Relaxed structures from a DFT study of Be on Ga's site at the Ga core of the 90° Shockley partial in GaSb (F-43m)

They can include metastable forms and reference structures, such as a clean host or a free molecule. Learned potentials proposed many of the starting structures, and made any amorphous part.

The defect in the dipole's cell (BeGa287Sb288, charge -1), relaxed in r2SCAN:
576
Lattice="21.2393 -21.3152 0.0118 23.7565 21.3152 -0.032 0 0 17.3492" pbc="T T T"
Sb 22.127 -18.209 0.011
Ga 24.606 -17.315 0.005
Sb 24.494 -14.657 0.006
Sb 16.976 -14.635 0.01
Ga 19.489 -13.75 0.013
Sb 11.883 -11.091 0.021
Sb 19.447 -11.087 0.01
Ga 21.957 -10.207 0.006
Sb 29.427 -7.568 -0.005
Sb 21.985 -7.546 0.008
Ga 24.493 -6.657 0.003
Ga 31.918 -6.705 0.016
Ga 9.311 -6.6 0.017
Ga 16.983 -6.641 0.001
Sb 31.965 -4.053 0.015
Sb 24.609 -3.995 0.003
Sb 9.226 -3.937 0.015
Ga 4.154 -3.099 0.017
Ga 19.651 -3.107 0.001
Ga 27.119 -3.097 -0.006
Sb 20.002 -0.459 0
Ga 1.243 0.448 0.034
Sb 22.847 3.103 -0.003
Sb 38.352 3.065 0.006
Ga 17.975 4.047 -0.003
Ga 25.371 4.012 -0.003
Ga 40.85 4.02 -0.01
Sb 33.097 6.608 0.023
Sb 18.059 6.681 0.003
Sb 25.496 6.669 -0.002
Ga 35.629 7.529 -0.005
Ga 20.542 7.561 -0.004
Ga 28.019 7.552 0.002
Sb 20.571 10.208 0.001
Sb 28.063 10.216 -0.001
Ga 15.605 11.04 0.024
Ga 23.057 11.109 -0.008
Ga 30.581 11.108 0.012
Sb 23.023 13.765 -0.01
Sb 30.562 13.777 -0.005
Ga 18.052 14.572 -0.015
Ga 25.515 14.66 -0.012
Sb 25.413 17.317 -0.018
Ga 20.404 18.183 -0.016
Sb 3.787 -0.444 0.091
Ga 8.634 0.413 0.05
Ga 33.072 3.914 0.07
Sb 15.582 13.678 0.066
Ga 34.465 -3.262 0.188
Ga 14.935 0.666 0.344
Sb 34.984 -0.682 0.693
Ga 12.629 0.638 1.308
Sb 37.623 -0.654 1.92
Sb 13.22 -3.844 1.991
Sb 11.871 3.141 2.005
Sb 28.193 -14.63 2.149
Sb 30.628 -11.112 2.14
Ga 13.175 -6.532 2.091
Ga 15.851 -3.045 2.143
Sb 31.102 -0.497 2.122
Ga 26.273 0.461 2.094
Ga 42.517 0.473 2.14
Ga 7.04 4.045 2.109
Ga 14.279 4.132 2.126
Ga 9.423 7.572 2.085
Ga 24.124 18.195 2.148
Sb 18.392 -18.191 2.179
Ga 20.885 -17.295 2.18
Sb 20.757 -14.642 2.177
Ga 15.66 -13.791 2.18
Ga 23.252 -13.759 2.171
Sb 15.652 -11.102 2.171
Sb 23.204 -11.103 2.17
Ga 33.126 -10.294 2.157
Ga 10.624 -10.153 2.193
Ga 18.178 -10.205 2.181
Ga 25.695 -10.208 2.169
Sb 33.113 -7.667 2.164
Sb 25.716 -7.554 2.169
Sb 10.637 -7.457 2.179
Sb 18.212 -7.532 2.187
Ga 20.741 -6.657 2.178
Ga 28.21 -6.675 2.161
Sb 5.462 -3.963 2.195
Sb 20.863 -3.994 2.184
Sb 28.302 -4.018 2.163
Ga 38.004 -3.27 2.168
Ga 30.796 -3.156 2.187
Ga 23.39 -3.093 2.168
Ga 7.973 -3.015 2.226
Sb 16.406 -0.431 2.247
Sb 23.722 -0.443 2.152
Ga 18.896 0.443 2.204
Ga 5.104 0.452 2.244
Sb 4.601 3.096 2.166
Sb 19.137 3.1 2.169
Sb 26.631 3.108 2.152
Ga 36.936 3.863 2.168
Ga 21.633 3.998 2.168
Ga 29.202 3.97 2.161
Sb 29.294 6.645 2.162
Sb 36.886 6.572 2.156
Sb 14.346 6.745 2.164
Sb 21.758 6.655 2.166
Ga 31.839 7.511 2.205
Ga 16.838 7.553 2.173
Ga 24.255 7.562 2.166
Sb 16.851 10.187 2.187
Sb 24.302 10.222 2.165
Sb 31.869 10.206 2.178
Ga 19.326 11.084 2.17
Ga 26.807 11.119 2.165
Sb 19.289 13.731 2.169
Sb 26.789 13.782 2.161
Ga 21.763 14.636 2.161
Ga 29.299 14.689 2.166
Sb 21.654 17.289 2.151
Sb 23.779 20.853 2.157
Ga 35.587 -6.819 2.275
Sb 34.287 3.012 2.292
Sb 35.561 -4.187 2.375
Sb 7.7 -0.353 2.4
Ga 33.548 0.445 2.61
Sb 12.655 -0.376 3.859
Ga 12.084 -2.971 4.226
Sb 41.232 -0.463 4.245
Ga 29.869 0.449 4.243
Ga 38.657 0.453 4.202
Ga 10.676 4.095 4.206
Sb 10.655 6.726 4.246
Sb 22.133 -18.205 4.349
Ga 24.612 -17.31 4.348
Sb 24.486 -14.66 4.341
Sb 16.973 -14.649 4.343
Ga 19.487 -13.762 4.343
Ga 26.965 -13.774 4.333
Sb 19.45 -11.1 4.342
Sb 26.909 -11.126 4.333
Ga 29.392 -10.26 4.315
Ga 14.395 -10.15 4.329
Ga 21.959 -10.217 4.339
Sb 21.99 -7.557 4.339
Sb 29.382 -7.626 4.328
Sb 14.409 -7.457 4.301
Ga 31.881 -6.852 4.332
Ga 24.492 -6.659 4.335
Sb 31.881 -4.234 4.33
Sb 24.608 -4.002 4.332
Ga 19.617 -3.085 4.35
Ga 27.112 -3.108 4.328
Sb 3.768 -0.456 4.347
Sb 27.381 -0.453 4.304
Ga 1.258 0.457 4.326
Sb 15.428 3.095 4.275
Sb 22.86 3.105 4.333
Sb 38.321 3.097 4.32
Sb 8.206 3.222 4.32
Ga 17.913 3.978 4.334
Ga 25.387 4.007 4.324
Ga 40.847 4.006 4.308
Sb 18.03 6.633 4.34
Sb 25.511 6.672 4.328
Ga 20.517 7.529 4.333
Ga 35.63 7.513 4.336
Ga 13.126 7.59 4.332
Ga 28.035 7.565 4.327
Sb 13.117 10.215 4.339
Sb 20.557 10.182 4.333
Sb 28.087 10.238 4.328
Ga 23.042 11.093 4.334
Ga 30.611 11.15 4.337
Sb 23.011 13.749 4.33
Sb 30.622 13.837 4.329
Ga 18.053 14.595 4.347
Ga 25.502 14.644 4.326
Sb 25.39 17.299 4.319
Ga 20.411 18.2 4.315
Sb 11.883 -11.101 4.355
Ga 16.958 -6.604 4.355
Ga 9.391 -6.492 4.359
Sb 39.218 -4.072 4.362
Sb 17.044 -3.933 4.364
Sb 9.416 -3.785 4.359
Ga 4.121 -3.115 4.351
Sb 19.982 -0.438 4.427
Ga 15.14 0.422 4.393
Ga 22.531 0.453 4.361
Sb 30.431 3.066 4.358
Sb 33.091 6.597 4.406
Ga 15.617 11.027 4.365
Sb 15.603 13.655 4.407
Ga 34.291 -3.29 4.541
Ga 33.055 3.901 4.467
Ga 8.793 0.655 4.69
Sb 33.802 -0.695 5.065
Ga 11.072 0.645 5.703
Sb 31.151 -0.669 6.262
Sb 37.666 -0.503 6.434
Ga 42.5 0.456 6.42
Sb 11.815 3.139 6.364
Ga 9.43 7.567 6.436
Sb 18.365 -18.204 6.513
Ga 20.865 -17.31 6.517
Sb 20.744 -14.653 6.517
Sb 28.19 -14.62 6.519
Ga 23.243 -13.772 6.515
Ga 15.707 -13.737 6.511
Sb 15.675 -11.066 6.496
Sb 23.193 -11.114 6.512
Sb 30.631 -11.11 6.483
Ga 33.117 -10.258 6.52
Ga 10.624 -10.161 6.524
Ga 18.199 -10.195 6.508
Ga 25.684 -10.223 6.501
Sb 25.698 -7.573 6.505
Sb 33.109 -7.63 6.529
Sb 10.635 -7.466 6.525
Sb 18.231 -7.533 6.504
Ga 20.755 -6.657 6.506
Ga 28.192 -6.715 6.5
Ga 13.171 -6.546 6.495
Sb 28.253 -4.07 6.503
Sb 5.433 -4 6.512
Sb 20.877 -3.999 6.503
Sb 13.215 -3.857 6.485
Ga 30.742 -3.271 6.478
Ga 37.963 -3.169 6.51
Ga 23.403 -3.1 6.503
Ga 7.931 -3.048 6.51
Sb 23.747 -0.452 6.518
Ga 26.255 0.479 6.495
Sb 4.6 3.11 6.509
Sb 19.115 3.088 6.508
Sb 26.612 3.122 6.504
Ga 14.3 3.995 6.463
Ga 21.625 3.985 6.499
Ga 29.163 4.008 6.497
Ga 37.042 3.992 6.527
Ga 7.049 4.059 6.521
Sb 14.326 6.647 6.482
Sb 21.751 6.646 6.502
Sb 29.278 6.672 6.506
Sb 36.952 6.661 6.502
Ga 16.811 7.519 6.51
Ga 24.254 7.546 6.497
Ga 31.816 7.549 6.542
Sb 16.84 10.162 6.532
Sb 24.298 10.207 6.499
Sb 31.86 10.23 6.516
Ga 19.322 11.056 6.503
Ga 26.804 11.099 6.498
Sb 19.299 13.702 6.5
Sb 26.776 13.76 6.493
Ga 21.762 14.643 6.497
Ga 29.282 14.657 6.493
Sb 21.659 17.302 6.488
Ga 24.132 18.208 6.488
Sb 23.81 20.87 6.465
Ga 35.595 -6.805 6.58
Sb 35.567 -4.174 6.648
Ga 15.807 -3.002 6.557
Sb 7.341 -0.435 6.617
Ga 4.861 0.447 6.558
Ga 18.657 0.447 6.586
Sb 34.52 3.064 6.636
Sb 16.051 -0.343 6.749
Ga 35.238 0.491 6.944
Sb 11.074 -0.403 8.22
Ga 30.133 0.452 8.544
Sb 14.442 -7.504 8.646
Ga 11.715 -2.993 8.559
Sb 27.548 -0.456 8.596
Sb 41.389 -0.466 8.626
Ga 38.905 0.437 8.554
Sb 30.47 3.094 8.636
Ga 10.683 4.079 8.554
Sb 10.644 6.707 8.606
Ga 13.129 7.546 8.648
Sb 22.126 -18.208 8.688
Ga 24.606 -17.315 8.69
Sb 24.494 -14.657 8.683
Sb 16.977 -14.635 8.685
Ga 19.489 -13.75 8.688
Ga 26.962 -13.725 8.678
Sb 11.882 -11.091 8.697
Sb 19.447 -11.087 8.684
Sb 26.923 -11.082 8.673
Ga 14.406 -10.183 8.671
Ga 21.958 -10.207 8.681
Ga 29.415 -10.217 8.655
Sb 29.428 -7.569 8.67
Sb 21.986 -7.547 8.682
Ga 24.493 -6.657 8.677
Ga 31.918 -6.705 8.691
Ga 9.306 -6.609 8.695
Ga 16.983 -6.642 8.676
Sb 31.966 -4.053 8.69
Sb 39.209 -4.101 8.654
Sb 17.101 -3.982 8.672
Sb 24.61 -3.996 8.677
Sb 9.216 -3.947 8.702
Ga 4.154 -3.098 8.696
Ga 19.651 -3.107 8.676
Ga 27.12 -3.098 8.668
Sb 19.998 -0.459 8.68
Ga 1.243 0.448 8.713
Ga 22.512 0.456 8.66
Sb 8.267 3.096 8.66
Sb 22.846 3.103 8.673
Sb 38.352 3.065 8.68
Sb 15.504 3.221 8.678
Ga 33.072 3.914 8.744
Ga 17.98 4.046 8.677
Ga 25.37 4.011 8.672
Ga 40.85 4.02 8.664
Sb 33.097 6.608 8.698
Sb 18.06 6.681 8.68
Sb 25.495 6.668 8.673
Ga 35.629 7.529 8.669
Ga 20.543 7.561 8.672
Ga 28.018 7.551 8.677
Sb 13.123 10.176 8.657
Sb 20.572 10.209 8.676
Sb 28.062 10.215 8.674
Ga 15.606 11.042 8.699
Ga 23.057 11.109 8.668
Ga 30.58 11.104 8.688
Sb 15.583 13.679 8.741
Sb 23.024 13.765 8.665
Sb 30.557 13.773 8.673
Ga 18.053 14.573 8.66
Ga 25.516 14.66 8.664
Sb 25.414 17.317 8.657
Ga 20.404 18.183 8.659
Sb 3.788 -0.442 8.784
Ga 8.591 0.41 8.775
Ga 34.465 -3.262 8.863
Ga 14.912 0.664 9.039
Sb 34.985 -0.682 9.368
Ga 12.633 0.649 10.08
Sb 37.624 -0.654 10.594
Sb 13.221 -3.833 10.696
Sb 11.868 3.161 10.699
Sb 28.194 -14.631 10.828
Ga 23.252 -13.759 10.848
Sb 15.652 -11.103 10.846
Sb 23.204 -11.103 10.845
Sb 30.628 -11.109 10.82
Ga 33.126 -10.293 10.834
Ga 25.694 -10.207 10.846
Sb 33.114 -7.665 10.839
Sb 25.716 -7.554 10.844
Ga 28.21 -6.676 10.836
Ga 13.172 -6.523 10.776
Sb 28.302 -4.018 10.837
Ga 38.005 -3.27 10.843
Ga 23.39 -3.094 10.842
Ga 15.853 -3.041 10.819
Sb 31.102 -0.497 10.796
Sb 23.723 -0.444 10.826
Ga 26.273 0.461 10.768
Ga 42.518 0.473 10.814
Sb 4.608 3.096 10.845
Sb 19.137 3.099 10.85
Sb 26.631 3.108 10.827
Ga 36.936 3.863 10.842
Ga 7.049 4.045 10.811
Ga 21.632 3.998 10.845
Ga 29.202 3.97 10.835
Ga 14.282 4.139 10.815
Sb 29.294 6.645 10.837
Sb 36.886 6.572 10.831
Sb 21.757 6.654 10.842
Sb 14.348 6.75 10.844
Ga 9.423 7.576 10.779
Ga 16.84 7.556 10.849
Ga 24.255 7.563 10.841
Sb 24.302 10.222 10.84
Ga 19.327 11.085 10.845
Ga 26.807 11.121 10.84
Sb 19.29 13.732 10.844
Sb 26.79 13.784 10.836
Ga 21.764 14.636 10.836
Ga 29.299 14.694 10.844
Sb 21.655 17.289 10.825
Ga 24.124 18.196 10.823
Sb 23.779 20.854 10.834
Sb 18.392 -18.191 10.853
Ga 20.885 -17.295 10.857
Sb 20.757 -14.642 10.851
Ga 15.66 -13.791 10.854
Ga 10.625 -10.152 10.869
Ga 18.179 -10.206 10.855
Sb 10.637 -7.456 10.858
Sb 18.212 -7.533 10.862
Ga 20.741 -6.658 10.853
Sb 5.466 -3.958 10.872
Sb 20.863 -3.994 10.859
Ga 30.796 -3.156 10.861
Ga 7.971 -2.988 10.912
Sb 16.395 -0.429 10.933
Ga 18.886 0.443 10.882
Ga 5.128 0.452 10.934
Ga 31.839 7.511 10.881
Sb 16.852 10.189 10.863
Sb 31.869 10.206 10.854
Ga 35.587 -6.818 10.951
Sb 34.287 3.012 10.966
Sb 35.561 -4.186 11.05
Sb 7.727 -0.328 11.15
Ga 33.548 0.445 11.284
Sb 12.551 -0.288 12.647
Ga 12.074 -2.909 12.911
Sb 41.231 -0.463 12.92
Ga 29.869 0.449 12.917
Ga 38.657 0.453 12.877
Ga 10.663 4.08 12.914
Sb 10.659 6.714 12.93
Sb 22.135 -18.204 13.024
Ga 24.615 -17.312 13.025
Sb 24.487 -14.661 13.017
Sb 16.973 -14.649 13.017
Ga 19.487 -13.761 13.018
Ga 26.967 -13.774 13.011
Sb 11.883 -11.101 13.03
Sb 19.45 -11.1 13.017
Sb 26.909 -11.126 13.009
Ga 29.391 -10.258 12.994
Ga 14.395 -10.15 13.004
Ga 21.959 -10.217 13.014
Sb 21.99 -7.557 13.014
Sb 29.382 -7.624 13.004
Sb 14.41 -7.457 12.978
Ga 31.881 -6.852 13.008
Ga 24.492 -6.658 13.01
Ga 16.958 -6.603 13.029
Ga 9.391 -6.481 13.034
Sb 31.881 -4.234 13.005
Sb 39.218 -4.072 13.037
Sb 24.608 -4.001 13.006
Sb 17.043 -3.933 13.04
Sb 9.418 -3.778 13.039
Ga 4.121 -3.11 13.027
Ga 19.616 -3.085 13.024
Ga 27.112 -3.108 13.002
Sb 3.77 -0.452 13.026
Sb 27.381 -0.453 12.978
Ga 1.261 0.457 13.002
Ga 22.532 0.453 13.035
Sb 15.42 3.085 12.96
Sb 22.861 3.104 13.008
Sb 30.432 3.066 13.032
Sb 38.321 3.097 12.995
Sb 8.214 3.163 12.991
Ga 17.901 3.976 13.01
Ga 25.387 4.007 12.999
Ga 40.846 4.006 12.982
Sb 18.028 6.631 13.015
Sb 25.512 6.672 13.002
Ga 20.515 7.528 13.009
Ga 35.63 7.514 13.011
Ga 13.124 7.591 13.013
Ga 28.035 7.566 13.001
Sb 13.117 10.216 13.015
Sb 20.557 10.181 13.008
Sb 28.088 10.239 13.003
Ga 15.616 11.027 13.041
Ga 23.042 11.093 13.009
Ga 30.611 11.153 13.012
Sb 23.012 13.749 13.005
Sb 30.624 13.84 13.004
Ga 18.053 14.595 13.022
Ga 25.502 14.645 13.002
Sb 25.391 17.3 12.994
Ga 20.411 18.2 12.989
Sb 19.983 -0.439 13.099
Ga 15.087 0.409 13.064
Ga 33.055 3.901 13.141
Sb 33.091 6.597 13.081
Sb 15.603 13.655 13.082
Ga 34.291 -3.289 13.216
Ga 9.071 0.627 13.427
Sb 33.802 -0.695 13.74
Be 11.198 0.669 14.431
Sb 31.15 -0.669 14.936
Sb 11.791 3.006 15.02
Sb 37.666 -0.503 15.109
Ga 42.499 0.456 15.095
Ga 14.236 3.972 15.131
Ga 9.432 7.565 15.112
Sb 23.808 20.87 15.138
Sb 18.364 -18.204 15.188
Ga 20.865 -17.31 15.19
Sb 20.744 -14.653 15.191
Sb 28.195 -14.629 15.189
Ga 23.243 -13.772 15.188
Ga 15.707 -13.738 15.185
Sb 15.676 -11.068 15.169
Sb 23.193 -11.114 15.186
Sb 30.632 -11.111 15.16
Ga 33.116 -10.257 15.195
Ga 10.625 -10.157 15.198
Ga 18.199 -10.195 15.183
Ga 25.683 -10.223 15.176
Sb 25.698 -7.573 15.181
Sb 33.109 -7.629 15.204
Sb 10.637 -7.463 15.198
Sb 18.231 -7.533 15.179
Ga 20.755 -6.657 15.181
Ga 28.191 -6.713 15.175
Ga 13.171 -6.535 15.167
Sb 28.253 -4.068 15.178
Sb 5.437 -3.994 15.185
Sb 20.877 -3.999 15.177
Sb 13.209 -3.848 15.153
Ga 30.742 -3.271 15.153
Ga 37.963 -3.169 15.185
Ga 23.403 -3.1 15.177
Ga 7.928 -3.024 15.185
Ga 15.801 -3 15.23
Sb 23.749 -0.452 15.191
Sb 7.376 -0.411 15.245
Ga 4.892 0.446 15.227
Ga 26.255 0.479 15.169
Sb 4.608 3.109 15.182
Sb 19.115 3.088 15.18
Sb 26.613 3.123 15.178
Ga 7.064 4.047 15.172
Ga 21.624 3.985 15.173
Ga 29.164 4.009 15.171
Ga 37.041 3.992 15.202
Sb 14.318 6.628 15.155
Sb 21.751 6.646 15.176
Sb 29.279 6.672 15.18
Sb 36.952 6.661 15.177
Ga 16.801 7.509 15.184
Ga 24.254 7.547 15.171
Ga 31.816 7.551 15.216
Sb 16.837 10.155 15.206
Sb 24.299 10.207 15.174
Sb 31.861 10.232 15.19
Ga 19.318 11.052 15.177
Ga 26.804 11.1 15.172
Sb 19.297 13.7 15.175
Sb 26.778 13.762 15.168
Ga 21.761 14.642 15.171
Ga 29.283 14.664 15.166
Sb 21.658 17.301 15.163
Ga 24.131 18.207 15.162
Ga 35.595 -6.805 15.255
Sb 35.567 -4.174 15.323
Ga 18.658 0.447 15.256
Sb 34.52 3.064 15.311
Sb 16.057 -0.342 15.407
Ga 35.238 0.491 15.619
Sb 11.103 -0.356 16.75
Ga 11.71 -2.934 17.213
Ga 38.905 0.437 17.229
Ga 30.133 0.452 17.219
Ga 10.702 4.052 17.185
Ga 26.963 -13.729 17.343
Sb 26.923 -11.084 17.346
Ga 14.407 -10.185 17.343
Ga 29.414 -10.215 17.327
Sb 14.444 -7.508 17.313
Sb 39.208 -4.102 17.329
Sb 17.101 -3.981 17.343
Sb 27.548 -0.456 17.271
Sb 41.388 -0.466 17.301
Ga 22.515 0.456 17.333
Sb 8.273 3.095 17.324
Sb 30.47 3.094 17.311
Sb 15.498 3.227 17.334
Sb 10.65 6.685 17.272
Ga 13.127 7.544 17.316
Sb 13.123 10.173 17.33
